Simulation summary

Formula, Space group, Method, Formation energy [eV per atom]
ZrTi6Si4, R-3m, GGA-PBEsol, -0.70